Computed values

[DFT (r2SCAN)] CsFeO5S in P21: formation enthalpy = -1.76 eV/atom
[DFT (r2SCAN)] RbOH in Cmc21: formation enthalpy = -1.41 eV/atom; vs lab value: RbOH (orthorhombic): formation enthalpy -413 kJ/mol (298 K)
[r2SCAN+U] PdFeF5 in C2/m: formation enthalpy = -2.05 eV/atom
[DFT (r2SCAN)] Mn3Zr2P in P63/mmc: formation enthalpy = -0.50 eV/atom
[DFT (r2SCAN)] LaI3 in Fddd: formation enthalpy = -1.75 eV/atom; vs lab value: LaI3 (orthorhombic, Cmcm): formation enthalpy -700 kJ/mol
[DFT (r2SCAN)] HfSnO4 in P2/c: formation enthalpy = -2.81 eV/atom
[DFT (PBE)] Ga2Zn2Hf in Cmmm: formation enthalpy = -0.29 eV/atom
[r2SCAN+rVV10] HgAuSBr in Pbcm: formation enthalpy = -0.25 eV/atom